formula, symmetry, case, theory, remark, result, lab value
wurtzite indium phosphide(11-20) slab, P6_3mc, film thickness 6.3 Å, HSE06@PBE, -, ionization potential 5.88 eV, InP (F-43m): ionisation energy 5.7 eV (photoemission threshold)
Fe2AsCl, -, "Te_Cl defect in a sheet, x_Te = 25%", GGA-PBE, -, average DOS within approximately ±0.4 eV of the Fermi level 0.588 states/eV per atom; near-EF spin polarization 7.93 %; cell spin magnetic moment 16.66 μ_B; largest on-site spin moment 2.288 μ_B, -
Hf4CN3(11-20) slab, R-3m, film thickness 8.0 Å, revPBE, -, work function 2.68 eV, -
Hf2ZrMoSe4Te4, -, sheet, GGA-PBEsol, doubtful, total magnetic moment per atom 0.08 μ_B/atom, -
Cd4SeS3, Pm-3m, -, GGA-PBE, -, heat of formation -0.48 eV atom⁻¹, -
FePtNi intermetallic, P3m1, -, EAM (force field), -, frequency of the lowest Γ-point optical mode (negative values denote imaginary frequencies) 74.36 cm-1, -
α-SnO, P4/nmm, "H substituting for O, under -0.75% of biaxial strain in the (001) plane, 5% H", r2SCAN+D3(BJ)-ATM, -, average DOS within approximately ±0.4 eV of the Fermi level 0.074 states/eV per atom, -
titanium dioxide-II(100) slab, -, film thickness 4.6 Å, DFT-LDA, -, ionization potential 8.06 eV, "TiO2 (anatase, I41/amd): ionisation energy 7.3 eV (valence band maximum relative to vacuum)"
3C-silicon carbide(110) slab, F-43m, "d_slab = 13.9 Å, hydrogen termination", HSE06@PBE, -, ionization potential 5.66 eV, -
GaAl3N4 (gallium aluminum nitride), P-42m, "Pb_Ga defect, biaxial ε∥ = -3% on (001), doping level 1/4", GGA-PBEsol, -, ΔE_sub 5.13 eV, -
LiBiI4 (lithium bismuth iodide), Imma, "(110) surface plane, film thickness 12.5 Å", HSE, "doubtful: differences from other cells or methods may come from unequal k-meshes, smearings or other settings", theoretical Eg^dir 2.787 eV, -
TaNbCN(11-20) slab, R3m, film thickness 6.3 Å, GGA-PBEsol, -, surface energy per unit area 3.02 J m⁻², -
HgZnS2, R3m, "Cu substituting for Zn, 1 in 7", PET-OMat-S (machine-learned potential), -, ΔE_sub 1.43 eV, -
GaAlN2 (gallium aluminum nitride), Cm, "(010) surface plane, film thickness 6.3 Å", HSE06@PBE, -, theoretical Eg^dir 3.597 eV, -
CoNiAl2 intermetallic, -, "(110) thin film, approximately 10 Å thick, with Mn on the outermost Al sites", GGA-PBE, -, average DOS within approximately ±0.2 eV of the Fermi level 0.642 states/eV per atom; near-EF spin polarization -6.60 %; largest on-site spin moment 3.359 μ_B, -
CdZnSe2 (cadmium zinc selenide), Pmc2_1, "(010) surface plane, film thickness 14.4 Å", PBEsol+U, -, ionization potential 5.72 eV, -
ScSbSe2Te, R3m, "nanosheet, number of layers: 3", PBE+D3(BJ), -, cleavage energy 0.52 J m⁻², -
Mn3Pd2Au, Cmmm, -, GGA-PBE, -, average DOS within approximately ±0.2 eV of the Fermi level 0.564 states/eV per atom; near-EF spin polarization -50.00 %; largest on-site spin moment 3.869 μ_B, -
B2 NiAl, Pm-3m, "(110) surface, 16.2 Å film", GGA-PBE, doubtful: it includes the strain energy of another functional's geometry, surface energy per unit area 1.53 J m⁻², -
TaNbC2 (tantalum niobium carbide), R-3m, -, GGA-PBE, -, average DOS within approximately ±0.2 eV of the Fermi level 0.341 states/eV per atom; Fermi-surface average of vF 7.331 10⁵ m/s, -
GeSi2N4, Cc, "V_N^0 defect (site 1 of 4), relative to the pure elements, supercell of 28 atoms", DFT-LDA, doubtful: it includes the strain energy of another functional's geometry, formation energy E_f 4.92 eV, -
γ-copper(I) bromide, F-43m, -, GGA-PBEsol, -, vL (polycrystal) 3.603 km/s; polycrystalline transverse sound velocity 1.501 km/s; elastic Debye temperature θD 180.9 K, "longitudinal speed of sound 3.33 km/s (single crystal, low temperature, resonant Brillouin scattering), Debye temperature 207 K (300 K)"
In2PAs, P3m1, "(11-20) surface, 4.2 Å film", GGA-PBEsol, -, ionization potential 5.44 eV, -
Ge4H, -, "sheet, with Br for the outermost H", HSE, -, theoretical Eg^dir 0.841 eV, -